DFT results

Q: What does DFT-r2SCAN give for monoclinic SrBa5 (space group Cm)?
A: The principal EFG component Vzz at the Sr site is 1.67 ×10²¹ V/m², the ηQ(Sr) is 0.35, the size of the Sr NMR quadrupolar coupling CQ is 12.3 MHz and the highest pure quadrupole resonance frequency of strontium is 2.03 MHz.

Task: estimate the DFT-r2SCAN result for hexagonal Ni3Zr7 (space group P63mc).
Answer: principal EFG component Vzz at the Ni site 8.19 ×10²¹ V/m², ηQ(Ni) 0.11, size of the Ni NMR quadrupolar coupling CQ 32.1 MHz and highest pure quadrupole resonance frequency of nickel 16.1 MHz